Simulation summary

HISS gives the Se-substituted N dangling bond (two Si and one Ga back-bond) near the interface of Si3N4 grown on the polar faces of Al0.25Ga0.75N (1.4 Å into the amorphous Si3N4 from interface 1, the metal face, (0001), of Al0.25Ga0.75N against Si3N4) (remark: one site in one model; shallow levels aren't counted; the carrier is trapped on other atoms nearby) an energetically favoured charge state with EF at the top of the Al0.25Ga0.75N valence band of 1 e and an equilibrium charge state with EF at the conduction band edge of Al0.25Ga0.75N of 0.00 e.